First-principles data

Formula	Space group	Case	Theory	Remark	Result
Hf0.5Zr0.5O2:Ga (Pca2₁, 12.5% cation-site substitution, 3.12% of O sites vacant for charge balance)	-	(001) film, 0% biaxial strain, one Hf14Zr14Ga4O62 SQS	LDA	not checked against measurements	lattice constant a 5.192 Å; lattice constant b 4.975 Å; lattice constant c 5.013 Å
the gas-phase ligand exchange B(CH3)3 + Zn(C2H5)2 → B(CH2CH3)(CH3)2 + Zn(C2H5)(CH3)	-	-	PW6B95-D3(BJ)//ωB97X-D3(BJ)	not checked against measurements	transition-state enthalpy at 298 K (relative to the separated reactants, singlet path, step 1 of 2) 13.1 kJ/mol
clean α-Al2O3(0001) surface	-	reaction AlCl3(PMe3)2* + 3 H* (on O) → Al vacancy holding 3 H + AlCl3(PMe3)2(g) at a top Al atom (originally bonded to 3 O), 1.37 nm² surface cell	ωB97M-V//r²SCAN+rVV10	not checked against measurements; a state may be metastable	desorption energy of the etch product 2.36 eV
cubic AlIn3As4	P-43m, No. 215	hafnium replacing aluminum, chemically ordered alloy	HSE	this method missed its lab check	highest stable charge 1 e; lowest stable charge 0.00 e